DFT results

Crystal; Symmetry; Case; Method; Volume [Å³/atom]
Ga3AlP2As2; Cm; +1.5% uniaxial strain along [001]; GFN1-xTB (tight binding); 22.9